First-principles data

With DFT (r2SCAN), we obtain for Mo2BC (Cmcm) a G of 196 GPa and a modulus of elasticity in tension of 491 GPa. As measured, it has a Young's modulus of 460 GPa (orthorhombic). With DFT (r2SCAN), we obtain for Al7Mg6 (R-3m, rhombohedral) a G of 26 GPa and a modulus of elasticity in tension of 68 GPa. With DFT (r2SCAN), we obtain for Al4SiO8 (P2_1, monoclinic) a G of 89 GPa and a modulus of elasticity in tension of 228 GPa. Calculations on CrPtO4 (I4_1md, tetragonal) with DFT (r2SCAN) yield a G of 97 GPa and a modulus of elasticity in tension of 259 GPa. With DFT (r2SCAN), we obtain for Nb2S (P4/nmm, tetragonal) a G of 50 GPa and a modulus of elasticity in tension of 124 GPa. With r2SCAN+U, we obtain for ZrMnO3 (R3c, rhombohedral) a G of 75 GPa and a modulus of elasticity in tension of 197 GPa. Calculations on β-lithium aluminate with DFT (r2SCAN) yield a G of 63 GPa and a modulus of elasticity in tension of 156 GPa. With DFT (r2SCAN), we obtain for GaZrRh2 (I4/mmm, tetragonal) a G of 76 GPa and a modulus of elasticity in tension of 202 GPa. With DFT (r2SCAN), we obtain for Cs2SiP2 (Ibam, orthorhombic) a G of 8 GPa and a modulus of elasticity in tension of 22 GPa. With DFT (r2SCAN), we obtain for spinel cadmium aluminate (Fd-3m, cubic) a G of 72 GPa and a modulus of elasticity in tension of 192 GPa. With DFT (r2SCAN), we obtain for KCs2SbF6 (Fm-3m, cubic) a G of 15 GPa and a modulus of elasticity in tension of 40 GPa. With DFT (r2SCAN), we obtain for Co2TaGa (Fm-3m) a G of 107 GPa and a modulus of elasticity in tension of 276 GPa. With r2SCAN+rVV10, we obtain for CuTe2 (copper ditelluride) (C2/m, monoclinic) a G of 25 GPa and a modulus of elasticity in tension of 65 GPa. Calculations on V2InO6 (P-1, triclinic) with DFT (r2SCAN) yield a G of 68 GPa and a modulus of elasticity in tension of 175 GPa. Calculations on VCuSb2S6 (P1, triclinic) with r2SCAN+rVV10 yield a G of 18 GPa and a modulus of elasticity in tension of 46 GPa. With DFT (r2SCAN), we obtain for corundum-type vanadium sesquioxide a G of 91 GPa and a modulus of elasticity in tension of 237 GPa. Experiment gives it a shear modulus of 80.18 GPa (α-Al2O3 type (trigonal), single crystal, 273 K, Hill average, ultrasonic pulse). Calculations on CuMg2GaS4 (I-4) with DFT (r2SCAN) yield a G of 27 GPa and a modulus of elasticity in tension of 72 GPa. With DFT (r2SCAN), we obtain for Ni5Si2 (Cccm, orthorhombic) a G of 62 GPa and a modulus of elasticity in tension of 171 GPa. With DFT (r2SCAN), we obtain for Mg2SiO4 (Cmc21) a G of 103 GPa and a modulus of elasticity in tension of 261 GPa. In the lab, Mg2SiO4 (olivine, Pnma) shows a shear modulus of 81 GPa (298 K). In the lab, Mg2SiO4 (orthorhombic, Pnma) shows a Young's modulus of 201 GPa (293 K, polycrystal average from single-crystal data). With DFT (r2SCAN), we obtain for Ga3FeTc2 (P4/mmm, tetragonal) a G of 74 GPa and a modulus of elasticity in tension of 193 GPa. Calculations on SnCaSe2 (R-3m, rhombohedral) with r2SCAN+rVV10 yield a G of 32 GPa and a modulus of elasticity in tension of 79 GPa. With DFT (r2SCAN), we obtain for RhTm3O6 (R-3, rhombohedral) a G of 60 GPa and a modulus of elasticity in tension of 162 GPa. Calculations on AgZn2InTe4 (I-42m) with r2SCAN+rVV10 yield a G of 18 GPa and a modulus of elasticity in tension of 49 GPa. Calculations on Mn3Se2S4 (P3m1, trigonal) with DFT (r2SCAN) yield a G of 17 GPa and a modulus of elasticity in tension of 42 GPa.